According to r²SCAN, K5Te3 in I4/m, #87 has a total magnetic moment per atom of 0.00 μ_B/atom.